DFT results

r2SCAN+rVV10//rev-vdW-DF2 predicts that CH3CCH_ads on molybdenum (321) (remark: the same calculation in rev-vdW-DF2 missed its lab check on binding energies) has an adsorption free energy in the harmonic approximation at 200 °C and 10 Pa of -2.77 eV, an adsorption free energy in the harmonic approximation at 300 °C and 10 Pa of -2.50 eV and an adsorption free energy in the harmonic approximation at 400 °C and 10 Pa of -2.24 eV.